Simulation summary

* a 5-layer stack of BN in Ab Bc Ab Ba Cb stacking, sites lettered from the bottom, anions in capitals: DFT-LDA (remark: not checked against measurements) interlayer spacing between layers 1 and 2 from the bottom (nearest atomic planes) 3.227 Å, interlayer spacing between layers 2 and 3 from the bottom (nearest atomic planes) 3.227 Å, interlayer spacing between layers 3 and 4 from the bottom (nearest atomic planes) 3.254 Å, interlayer spacing between layers 4 and 5 from the bottom (nearest atomic planes) 3.229 Å
* a 5-layer stack of WSe2 in AbA BcB CaC AbA BcB stacking, sites lettered from the bottom, anions in capitals: r²SCAN+rVV10 interlayer spacing between layers 1 and 2 from the bottom (nearest atomic planes) 3.278 Å, interlayer spacing between layers 2 and 3 from the bottom (nearest atomic planes) 3.270 Å, interlayer spacing between layers 3 and 4 from the bottom (nearest atomic planes) 3.270 Å, interlayer spacing between layers 4 and 5 from the bottom (nearest atomic planes) 3.277 Å